## Y6Pd2Al [Immm]
DFT-PBE results
density: 5.39 g/cm³
energy above competing phases: -4 meV/atom
cohesive energy: 4.52 eV/atom
states at Fermi level: 0.91 per eV per atom